Calculated properties

| compound | symmetry | system | theory | remark | result |
|---|---|---|---|---|---|
| iron mononitride (FeN) | - | (110)-oriented film, ca. 9 Å thick | revPBE | - | electronic density of states near the Fermi level (within about 0.2 eV) 0.664 states/eV per atom |
| ScCo2Si2 | I4/mmm | - | PBE | - | electronic density of states near the Fermi level (within about 0.2 eV) 0.503 states/eV per atom |
| C2TiV | R-3m, #166 | - | PBE | - | electronic density of states near the Fermi level (within about 0.2 eV) 0.423 states/eV per atom; average electron speed at the Fermi level 4.039 10⁵ m/s |
| molybdenum (Mo) | - | (110) surface plane, 4.4 Å slab | revPBE | - | electronic density of states near the Fermi level (within about 0.2 eV) 1.043 states/eV per atom |
| manganese antimonide (MnSb) | P6_3/mmc, #194 | (11-20) surface plane, 6.0 Å slab | PBEsol | - | electronic density of states near the Fermi level (within about 0.2 eV) 0.697 states/eV per atom; spin polarization near EF 17.37 %; largest single-site spin moment (m_max) 3.429 μB |
| rhombohedral antimony | - | - | PBE | doubtful | electronic density of states near the Fermi level (within about 0.2 eV) 0.065 states/eV per atom |
| ThGaSi | I-4m2 | - | r²SCAN+D3(BJ)-ATM | - | electronic density of states near the Fermi level (within about 0.2 eV) 0.646 states/eV per atom |
| C2TiW | P-6m2, #187 | (11-20) surface plane, 7.2 Å slab | r²SCAN | doubtful: the k-mesh, or the interpolation on it, may be too coarse | electronic density of states near the Fermi level (within about 0.2 eV) 0.519 states/eV per atom |
| Ga3Pt2 | - | (0001)-oriented film, ca. 10 Å thick | RPBE | - | electronic density of states near the Fermi level (within about 0.2 eV) 0.186 states/eV per atom |
| 1T-chromium ditelluride | - | - | vdW-DF | - | electronic density of states near the Fermi level (within about 0.2 eV) 0.485 states/eV per atom; average electron speed at the Fermi level 5.441 10⁵ m/s; spin polarization near EF 43.41 %; largest single-site spin moment (m_max) 2.731 μB |
| Al3Rh | Pm-3m, #221 | (111) surface plane, 8.9 Å slab | WC | - | electronic density of states near the Fermi level (within about 0.2 eV) 0.393 states/eV per atom |
| Heusler MnRh2Sn | Fm-3m, #225 | - | PBEsol | - | electronic density of states near the Fermi level (within about 0.2 eV) 0.525 states/eV per atom; average electron speed at the Fermi level 4.130 10⁵ m/s; spin polarization near EF 2.01 %; largest single-site spin moment (m_max) 3.640 μB |
| CuI2O2Sr2 | I4/mmm, #139 | 2D form, 2-layer slab | PBE+D3(BJ) | doubtful | electronic density of states near the Fermi level (within about 0.2 eV) 0.145 states/eV per atom |
| bismuth (Bi) | - | (11-20)-oriented film, ca. 12 Å thick, outermost bismuth exchanged for indium | PBE | - | electronic density of states near the Fermi level (within about 0.2 eV) 0.575 states/eV per atom |
| BiIn2 | P6_3/mmc, #194 | (11-20) surface plane, 11.0 Å slab | PBE | doubtful | electronic density of states near the Fermi level (within about 0.2 eV) 0.491 states/eV per atom |
| Ge2NiPd | Pmm2, #25 | - | r²SCAN | - | electronic density of states near the Fermi level (within about 0.2 eV) 0.287 states/eV per atom; average electron speed at the Fermi level 6.555 10⁵ m/s |
| RbC8 | P6/mmm | (10-10) surface, 8.6 Å film | LDA | - | electronic density of states near the Fermi level (within about 0.2 eV) 0.578 states/eV per atom |
| ZrVSi2 | Pmn21 | - | WC | - | electronic density of states near the Fermi level (within about 0.2 eV) 0.653 states/eV per atom |
| vanadium disilicide (VSi2) | - | (0001)-oriented film, ca. 8 Å thick, outermost vanadium exchanged for niobium | PBEsol | - | electronic density of states near the Fermi level (within about 0.2 eV) 0.761 states/eV per atom |
| AuGaLi2 | F-43m, #216 | - | PBE+rVV10L | - | electronic density of states near the Fermi level (within about 0.2 eV) 0.296 states/eV per atom; average electron speed at the Fermi level 10.37 10⁵ m/s |
| SbZr | - | (001)-oriented film, ca. 8 Å thick, outermost antimony exchanged for lead | PBEsol | - | electronic density of states near the Fermi level (within about 0.2 eV) 0.843 states/eV per atom |
| GeMoSi5W2 | Cm, #8 | (010) surface plane, 6.8 Å slab | r²SCAN | - | electronic density of states near the Fermi level (within about 0.2 eV) 0.660 states/eV per atom |
| CrO4Ti | Cmmm, #65 | - | optB88-vdW | - | electronic density of states near the Fermi level (within about 0.2 eV) 0.267 states/eV per atom; spin polarization near EF 100 %; largest single-site spin moment (m_max) 1.968 μB |
| Ge2Si4W3 | C2/m, #12 | (010) surface plane, 9.1 Å slab | LDA | - | electronic density of states near the Fermi level (within about 0.2 eV) 0.568 states/eV per atom |
| NiPt | R-3m | (11-20) surface, 8.0 Å film | PBE | - | electronic density of states near the Fermi level (within about 0.2 eV) 1.630 states/eV per atom; spin polarization near EF -57.54 %; largest single-site spin moment (m_max) 0.912 μB |
| C2NbSi | P6_3mc, #186 | (10-10) surface plane, 8.2 Å slab | PBE | - | electronic density of states near the Fermi level (within about 0.2 eV) 0.252 states/eV per atom |
| Mg2PdZn | P4/mmm, #123 | (110) surface plane, 4.5 Å slab | PBE | - | electronic density of states near the Fermi level (within about 0.2 eV) 0.483 states/eV per atom |
| Na2Li4InSb | R-3m | (10-10) surface, 6.9 Å film | PBE | - | electronic density of states near the Fermi level (within about 0.2 eV) 0.393 states/eV per atom |
| AgInTi2 | P4mm, #99 | (110) surface plane, 9.3 Å slab | optB88-vdW | - | electronic density of states near the Fermi level (within about 0.2 eV) 1.192 states/eV per atom |
| CoCu2 | P-3m1, #164 | (11-20) surface plane, 5.0 Å slab | PBEsol | - | electronic density of states near the Fermi level (within about 0.2 eV) 0.784 states/eV per atom; spin polarization near EF -49.62 %; largest single-site spin moment (m_max) 1.812 μB |
| MoTi | Cmmm, #65 | - | LDA | - | electronic density of states near the Fermi level (within about 0.2 eV) 1.222 states/eV per atom; average electron speed at the Fermi level 4.404 10⁵ m/s |
| nickel germanide (NiGe) | - | (100)-oriented film, ca. 8 Å thick, outermost germanium exchanged for aluminum | optB86b-vdW | - | electronic density of states near the Fermi level (within about 0.2 eV) 0.549 states/eV per atom |